{"formula": "Na2ScMnO4", "sg": "P2/m", "xc": "PBEsol", "density of states within about 0.2 eV of the Fermi level [states/eV per atom]": 0.126, "spin polarisation near the Fermi level [%]": 99.87, "largest spin moment on one atom [μB]": 3.603}
{"formula": "Co2Ni9As", "sg": "#123", "case": "(001) in-plane biaxial strain of -2.4%", "xc": "PBEsol+DMFT", "largest lasting moment of a d shell in the paramagnet [μB]": 1.322, "largest instantaneous moment of a d shell [μB]": 1.761, "mass enhancement of the quasiparticles": 2.628}